compound, theory, density of states within about 0.2 eV of the Fermi level [states/eV per atom], mean Fermi velocity [10⁵ m/s]
rocksalt tantalum carbide, DFT-PBE, 0.316, 9.647